a fluorite-type CoSi2(311) slab (8.0 Å film) was studied in GGA-PBEsol, where its average DOS within approximately ±0.2 eV of the Fermi level equals 0.520 states/eV per atom.

Zn2Cd4Se3Te3 [Cm] was studied in GGA-PBEsol, where its polycrystalline shear modulus in the Voigt-Reuss-Hill approximation equals 17.05 GPa, its Hill-averaged Young's modulus equals 45.79 GPa, its ω_max(Γ) of the simulation cell equals 208.5 cm⁻¹ and its energy relative to the composition-weighted average of Cd2SeTe and Zn2SeTe in their P3m1 forms equals 1.543 meV atom⁻¹.

Within MS2, a neutral missing antimony atom in SbSeBr [Pnma] (24-atom cell) (remark: doubtful) is found to have a total magnetization of the cell of 0.333 μB and a largest on-site spin moment of 0.105 μB.

Within GGA-PBE, LiAu [R-3m] is found to have a volume of 15 Å³ per atom.